{"formula": "diffusion of the pair of substitutional Si and a vacancy on Al sites along the Σ5 (310)[001] symmetric tilt grain boundary in θ-CuAl2", "xc": "RPBE", "remark": "not checked against measurements", "point-defect segregation energy from bulk CuAl₂ (negative if exothermic) [eV]": -0.96}
{"formula": "diffusion of the interstitial N along the coincidence interface of Al-terminated θ-CuAl2(001) with Ta-terminated WC-type TaN(0001)", "case": "matched at 3:15 surface cells, rotated by 15°, TaN strained by 0.1% and -3.7%", "xc": "r²SCAN", "remark": "this method missed its lab check; an idealized interface; some host atoms leave their sites in the lowest form", "point-defect segregation energy from bulk CuAl₂ (negative if exothermic) [eV]": -0.45}